Ta5B6 [Cmmm] (geometry optimized at the r²SCAN level, axis convention a < c < b) was studied in r2SCAN meta-GGA, where its ballistic conductance per unit area across the (001) plane equals 0.565 ×10¹⁵ S/m², its ballistic conductance per unit area across the (100) plane equals 0.609 ×10¹⁵ S/m², its ballistic conductance per unit area across the (010) plane equals 0.555 ×10¹⁵ S/m², its ballistic conductance per unit area across the (110) plane equals 0.611 ×10¹⁵ S/m², its ballistic conductance per unit area across the (101) plane equals 0.574 ×10¹⁵ S/m² and its ballistic conductance per unit area across the (011) plane equals 0.564 ×10¹⁵ S/m².